First-principles data

With r²SCAN, we obtain for Ba3SnS5 (space group P4/ncc) a formation energy of -1.83 eV per atom. Calculations on the (0001) surface of rhombohedral MgNi4O8 (space group No. 166) with band alignment (HSE06, as a correction to r2SCAN+U+rVV10) (remark: about 1.9 eV less on a face of like energy; a learned potential puts a cut that couldn't be used 0.11 J/m² lower) yield a barrier for electrons from silicon by HSE06 at the most stable face of 1.01 eV. Calculations on KSn2Sb2 (space group R-3m) with r²SCAN yield a magnetic moment of 0.00 μB per atom. Calculations on hexagonal W3ReC4 (space group No. 187) with r²SCAN yield a density of 15.86 g/cm³, an energy above competing phases of 22 meV/atom, a cohesive energy of 7.86 eV/atom and a states at Fermi level of 0.18 per eV per atom.